Simulation summary

Crystal & Space group & Case & Functional & Remark & Highest spin magnetic moment among all atomic sites [Bohr magnetons] & experimental value \\
\hline
AgCuF6 & R-3 & - & PBEsol & - & 0.595 & - \\
CsVI$_3$ & P6$_3$/mmc, no. 194 & - & PBEsol+U & not the ground state & 2.717 & ordered moment 1.6 μB (CsNiCl3 type, for V, extrapolated to 0 K) \\
RuCo2Ni3Al6 & Pmm2 & - & HSE06 & doubtful & 1.286 & - \\
Ba2Sr7 & P-31m & neutral H interstitial, 27-atom cell & PBEsol & - & 0.143 & - \\